Simulation summary

Compound, System, Functional, Theoretical minimum vertical band gap [eV]
half-Heusler NbIrSn, "+1.6% biaxial strain in (001), no Poisson relaxation", r²SCAN, 1.286